First-principles data

the transition state for diffusion of C into the Mo(111) surface, 1.9 C atoms/nm², between its most stable site up to 2.15 Å deep and that 2.15 to 4.3 Å deep by rev-vdW-DF2 -> Δz of C from the topmost clean-surface atoms (positive outward) -3.76 angstrom, distance between C and the closest Mo atom 1.96 angstrom, Bader charge on C -1.25 e